1. Ba8ZnHg3O12 [P1]: MACE-MPA-0 (machine-learned potential) ΔE_mix vs. C2/c Ba₂ZnO₃ and C2/c Ba₂HgO₃ 5.590 meV/atom
2. barium zinc mercury oxide (Ba₈Zn₃HgO₁₂) [P1]: DFT-HSE06 ΔE_mix vs. C2/c Ba₂ZnO₃ and C2/c Ba₂HgO₃ 5.866 meV/atom